Calculated properties

r²SCAN predicts that Co4Ni8Rh in C2/m, No. 12 has an energy of formation of 0.0 eV per atom.
r2SCAN+U gives Fe6OF11 in Amm2, No. 38 an energy of formation of -2.5 eV per atom.